Calculated properties

According to DFT (PBEsol), Ca₆Pd₅Ag (Cmmm) has a volume per atom of 21 A^3/atom. According to DFT (PBEsol), an Y-on-Ba substitution (Y(Ba)) in BaMg₂AuAg (I4mm) (on 1 of 5 sublattice sites) has an energy of substitution of 0.2 eV. According to vdW-DF-cx, Cd substituting for Pd (10-fold site) in Pd3S (Cmcm) (1 in 24) has a D(E) averaged from about 0.4 eV below to about 0.4 eV above EF of 0.544 states/eV per atom. At the r2SCAN meta-GGA level, the (101) surface of Pt4Pd5Ge4 (I4/m) (3.7 Å film) shows a work function φ of 4.7 eV. At the r2SCAN meta-GGA level, a neutral N interstitial in TiNb3C3 (R3m) (28-atom cell) shows a displacement d_max of the most displaced host atom of 0.138 Å. According to r2SCAN+SOC, a F-on-C substitution (F(C)) in rock-salt HfC (on 1 of 16 sublattice sites) has a D(E) averaged from about 0.4 eV below to about 0.4 eV above EF of 0.181 states/eV per atom. At the PET-MAD-S 1.6 (machine-learned potential) level, a Ta-on-Ti substitution (Ta(Ti)) in TiMo₂Al₈ (Cm) (on 1 of 5 sublattice sites) shows an energy of substitution of 0.3 eV. According to DFT-LDA, the (10-10) facet of Sn₃BiTe₄ (R-3m) (4.0-Å-thick slab) (remark: doubtful: the cells may differ in a second way, such as a distortion that only some of them made, so their differences needn't come from the stated change) has a D(E) averaged from about 0.2 eV below to about 0.2 eV above EF of 0.411 states/eV per atom. At the HISS level, the (010) facet of Ca₆Zn₅Ga (Cmmm) (22.9-Å-thick slab) shows a D(E) averaged from about 0.2 eV below to about 0.2 eV above EF of 0.531 states/eV per atom. At the HSE12 level, the (110) facet of Ag₂Cu₃Al (P2/m) (9.4-Å-thick slab) (remark: doubtful: it includes the strain energy of another functional's geometry) shows a surface energy of 1.2 J/m². According to MACE-MPA-0+D3(BJ) (machine-learned potential), the (11-20) facet of K₃Cl₂I (P-3m1) (9.2-Å-thick slab) has a surface energy of 0.4 J/m². At the PET-MAD-S 1.6 (machine-learned potential) level, Y₂Cu₃Al₂ (C2/m) shows a volume per atom of 18 A^3/atom.